Crystal & Space group & Case & Theory & Result & experiment \\
\hline
InReZr$_{2}$ & P4/mmm & - & DFT-PBEsol & total magnetic moment per atom 0.00 μ_B/atom & - \\
magnesium hafnate (MgHfO$_{3}$) & R3c & - & DFT-r2SCAN & E$_{form}$ -3.44 eV/atom & - \\
calcite-type ScBO3 & R-3c & (10-14) surface & DFT-r2SCAN & E$_{surf}$ 0.96 J/m2 & - \\
trinickel silicide (Ni$_{3}$Si) & P6$_{3}$/mmc & - & DFT-r2SCAN & density 8.13 g/cm3; energy relative to competing phases 31 meV/atom; cohesive energy 5.06 eV/atom; total density of states (TDOS) at E$_{F}$ 0.49 per eV per atom & Ni3Si (Pm-3m): density 7.91 g/cm³ (X-ray) \\
Ca2PbSnTe4 & P4/mmm & - & DFT-r2SCAN & calculated band gap 0.66 eV & - \\
Mg$_{3}$Na$_{2}$F$_{8}$ & C2/m & - & DFT-r2SCAN & E$_{form}$ -3.55 eV/atom & - \\
TlRb$_{3}$F$_{6}$ & I4/mmm & - & DFT-HSE06 & calculated direct band gap 5.87 eV & - \\
SnAg$_{2}$SeS$_{2}$ & Cmc2$_{1}$ & - & r²SCAN+rVV10 & calculated band gap 0.43 eV & - \\
MnAgNaTe$_{2}$ & P3m1 & - & r²SCAN+rVV10 & E$_{form}$ -0.61 eV/atom & - \\
AlCo$_{2}$Fe$_{2}$ & R$\bar{3}$m & double counting: fixed, bands: pbesol, kelvin: 600 & PBEsol+DMFT at 600 K with a fixed double counting & share of the density of states projected onto magnetic ions at the poorer gap edge in dynamical mean-field theory (0 if there is no gap or a wide band sets it) 0.00 % & - \\
CaRb$_{2}$Cl$_{4}$ & I4/mmm & - & r²SCAN+rVV10 & E$_{form}$ -2.52 eV/atom & - \\
ordered Hg$_{0.5}$Cd$_{0.5}$Se$_{0.5}$S$_{0.5}$ (11$\bar{2}$0) & R3m & - & DFT-r2SCAN & E$_{surf}$ 0.29 J/m2 & - \\
Sc$_{4}$AsS$_{3}$ & R$\bar{3}$m & - & r²SCAN+rVV10 & shear modulus of elasticity 64 GPa; elastic modulus (E) 158.8 GPa & - \\
cobalt (Co) & Fm$\bar{3}$m & (3 3 1) facet & DFT-r2SCAN & E$_{surf}$ 2.72 J/m2 & Co (Fm-3m): mean surface energy 2.282 J/m² (high temperature, near melting point) \\
tellurium (Te) & I422 & - & r²SCAN+rVV10 & E$_{form}$ 0.19 eV/atom & Te (amorphous): formation enthalpy 2.7 kcal/mol (298 K, amorphous precipitate) \\
AlSrSiN$_{3}$ (0 1 0) & Cc & - & DFT-r2SCAN & E$_{surf}$ 1.49 J/m2 & - \\
C15 CaAl2 & Fd-3m & - & the RPA on formation and cohesion (on r²SCAN's orbitals) & E$_{coh}$ (RPA) 3.01 eV/atom; ACFDT-RPA formation energy -0.344 eV/atom & formation enthalpy -100 kJ/mol \\
ordered Al$_{2}$CSe$_{0.5}$S$_{0.5}$ (1 1 0) & I$\bar{4}$ & - & DFT-r2SCAN & E$_{surf}$ 1.53 J/m2 & - \\
AlInMgTe$_{4}$ & I$\bar{4}$ & - & r²SCAN+rVV10 & volume 33.5 A^3/atom & - \\
Te$_{2}$Se & P6$_{3}$mc & - & DFT-HSE06 & calculated direct band gap 0.66 eV & - \\
Fe2Co3 & I4/mmm & - & DFT-r2SCAN & bulk modulus B$_{0}$ 202 GPa & - \\
ReNbTa$_{2}$ & Fm$\bar{3}$m & - & DFT-r2SCAN & bulk modulus B$_{0}$ 243 GPa & - \\
Ca$_{3}$Te$_{2}$O$_{6}$Br$_{2}$ & C2/m & - & r²SCAN+rVV10 & E$_{form}$ -2.19 eV/atom & - \\
SnBaTeO$_{6}$ & P312 & - & DFT-r2SCAN & density 5.56 g/cm3; energy relative to competing phases -33 meV/atom; cohesive energy 4.69 eV/atom & - \\